Calculated properties

When a (100) slab of phosphorus oxynitride (PON) (space group I2_12_12_1, #24) is calculated with r²SCAN, the surface energy is 1.26 J/m2.
We ran r2SCAN+rVV10 on pyrochlore Y2Ti2O7 (space group Fd-3m) and found that its magnetic moment per atom is 0.00 μ_B/atom.
We ran r²SCAN on InSb3S6 (space group C2/m, #12) and found that its high-frequency dielectric constant ε∞ is 12.54.
We ran r²SCAN on SrCaCoN2 (space group C2/m, #12) and found that its shear modulus is 26 GPa and its E-modulus is 67 GPa.
We ran phonons alone in PBEsol, at 300 K on ScTi2B6 (space group P6/mmm, #191) and found that its electron mean free path λ (300 K) is 22.2 nm.
We ran r²SCAN on a (121)-oriented In3Te2S surface (space group Imm2, #44) (remark: perhaps lowered by a distortion) and found that its surface energy is 0.19 J/m2.
When antiperovskite Mn3HgN (double counting: fixed, bands: r2scan, kelvin: 600) is calculated with r2SCAN+DMFT at 600 K with a fixed double counting, paramagnetic, with an assumed rate for phonons, the DMFT resistivity at 600 K is 231 μΩ·cm and the DMFT thermopower in the paramagnetic state at 600 K is -1 μV/K.
When a (103)-oriented BeIn2Te4 surface (space group I-4, #82) is calculated with r²SCAN, the surface energy is 0.41 J/m2.
We ran r2SCAN+U on Na4NiO3 (space group Cc) and found that its B0 is 52 GPa.
When Ti4C3S (space group P6_3/mmc, #194) is calculated with r²SCAN, the lowest principal value of ρe-ph at 300 K from r2SCAN with any correction for spin-orbit interaction is 29.10 μΩ·cm.
We ran r2SCAN+rVV10 on MgSnTe2 (space group P4/mmm, #123) and found that its mass per unit volume is 5.68 g/cm³, its E_compound − E_competing phases is 57 meV per atom, its atomization energy per atom is 3.17 eV/atom and its electronic density of states at the Fermi level N(EF) is 0.05 per eV per atom.
We ran r²SCAN on a (10-15)-oriented ordered Hf0.4Zr0.6B2 surface (space group P6/mmm, #191) and found that its surface energy is 3.00 J/m2.
We ran r2SCAN+rVV10 on a (101)-oriented InPb2Bi surface (space group P4/mmm, #123) and found that its surface energy is 0.48 J/m2.
We ran r²SCAN on SrZn4Ge (space group P-6m2) and found that its ΔEf is -0.18 eV/atom.
We ran strained cells' levels (r2SCAN, without spin-orbit coupling) on Te5S (space group C2) (temperature: 300, bands: hse06, carriers: holes, doping: 19) and found that its hole deformation potential is 2.5 eV.
When Pb2UO2(PO4)2 (space group P-1, #2) is calculated with r2SCAN's bands fitted to HSE06's (with spin-orbit coupling), the Eg used (HSE06+SOC) is 3.73 eV.
We ran r2SCAN+rVV10 on a (101)-oriented Pd2Pt surface (space group Pnma, #62) and found that its surface energy is 2.11 J/m2.
When SrCoN (space group P4/mmm, #123) (temperature: 300) is calculated with r²SCAN (remark: without scattering by electrons or spins), the highest principal lattice thermal conductivity (LTC) at 300 K from an r2SCAN phonon BTE calculation is 90.93 W/m·K, the isotropic average of the lattice thermal conductivity tensor at 300 K without isotopic disorder (phonon Boltzmann equation, r2SCAN meta-GGA) is 42.09 W/m·K, the lattice contribution to the thermal conductivity along a at 300 K (Boltzmann transport, r2SCAN functional) is 16.69 W/m·K, the BTE-calculated b-direction phonon thermal conductivity κph at 300 K in r2SCAN is 16.69 W/m·K and the κph ∥ c (300 K, BTE, r2SCAN) is 90.93 W/m·K.
We ran HSE06 on Gd4Al4O11 (space group Pm, #6) and found that its computed band-gap energy is 2.41 eV.
We ran a fit to the RPA's screening (on r2SCAN's bands) on Zn2AuAlSe4 (space group I-42m, #121) and found that its screening parameter μ is 1.21 Å⁻¹.
When Co2OsGe4 (space group I4_122, #98) is calculated with r²SCAN, the mean atomic volume is 14.8 Å³/atom.
We ran r2SCAN+U on Mn4Ti3Ge5O20 (space group P-1, #2) and found that its minimum optical phonon frequency at q = 0 is 102 cm⁻¹.
When NdZnSi (space group P-6m2, #187) is calculated with r²SCAN, the ΔEf is -0.73 eV/atom.
When wurtzite BeTe (space group P63mc) (temperature: 300, bands: hse06, carriers: holes, doping: 19) is calculated with phonons at Γ and the response to a field (r2SCAN), the low-frequency dielectric constant used as input to AMSET is 8.0 and the effective polar optical phonon energy ħω_po is 61 meV.
When La4Sc3AlO12 (space group P2_1/c, #14) is calculated with r²SCAN, the ΔEf is -3.75 eV/atom.
When Pd6PH2 (space group Pmma, #51) is calculated with r²SCAN, the mass per unit volume is 10.13 g/cm³, the E_compound − E_competing phases is 18 meV per atom, the atomization energy per atom is 3.90 eV/atom and the electronic density of states at the Fermi level N(EF) is 0.33 per eV per atom.
When Cr4Ti5GeO18 (space group P1, #1) is calculated with r2SCAN+U (remark: the magnetic order is undecided), the magnetic energy difference ΔE = E_other − EFM (lowest-energy other order) is -7 meV per magnetic atom.
When NiV(PO4)2 (space group P2_1/m, #11) is calculated with r2SCAN+DMFT at 600 K with no U on the anions, the E(α = 5 μm⁻¹) in DMFT (insulator) is 2.5 eV, the solar absorptance αs of the 200 nm insulating film (DMFT) is 31 %, the α(633 nm) from DMFT is 1.1 per μm and the reflectivity at 633 nm (DMFT) is 13 %.
When a (102)-oriented VS3 surface (space group Pnnm, #58) is calculated with r²SCAN, the surface energy is 0.47 J/m2.
When Cs2Au6Br (space group P-3, #147) is calculated with optB86b-vdW, the ΔEf is -0.46 eV/atom.
We ran r²SCAN on LiHo2O3 (space group Immm, #71) and found that its mass per unit volume is 9.23 g/cm³ and its electronic density of states at the Fermi level N(EF) is 0.172 per eV per atom.
We ran r²SCAN on Sc2CSe (space group R-3m, #166) and found that its magnetic moment per atom is 0.00 μ_B/atom.